DFT results

[EAM (force field)] Ni3Pd (space group Pmm2): bulk modulus = 144 GPa
[PBE+D3(BJ)] In4SeS3 (space group P1), +0.75% biaxial strain in the (001) plane: hole mass (harmonic mean over directions) = 0.310 m_e, energy relative to the unstrained cell = 0.455 meV/atom, mean in-plane stress, positive in tension = 0.447 GPa
[PBEsol] YSc5GaN7 (space group Cm), +1.6% biaxial strain in the (001) plane: lattice constant a = 10.72 Å, lattice constant b = 3.229 Å, lattice constant c = 9.534 Å, density = 4.878 g/cm³, mean distance to the nearest neighbour = 2.200 Å, shortest distance from Ga to its first shell of neighbours = 2.094 Å
[MS2] H12CuSnN2O6 (space group P-1), -3% biaxial strain in the (100) plane: net magnetic moment = 0.05 μB per atom